| compound | space group | case | theory | remark | result |
|---|---|---|---|---|---|
| monoclinic ZrO2 | P21/c | Sr-Cl pair (Sr_{Zr}–Cl_{O}) | r²SCAN | Cl_O–Sr_Zr(+1) is lower with its parts further apart; Cl_O–Sr_Zr(+2) is lower with its parts further apart | metastable transition level above valence band (+2/+1) -0.13 eV |
| monoclinic HfO2 | P21/c | O-W pair (O_{i}–W_{Hf}) | r²SCAN | - | metastable transition level above valence band (+1/0) 0.74 eV |
| α-quartz GeO2 | P3121 | P-F pair (P_{Ge}–F_{O}) | r²SCAN | F_O–P_Ge(0) has rearranged away from the named sites | metastable transition level above valence band (+1/0) 2.19 eV |
| rhombohedral LaAlO3 | R-3c | N on O's site next to a vacancy of Al | HSE | - | metastable transition level above valence band (-1/-2) 2.87 eV; metastable transition level below conduction band (-1/-2) 2.59 eV; metastable transition level above valence band (-2/-3) 2.21 eV; metastable transition level below conduction band (-2/-3) 3.26 eV |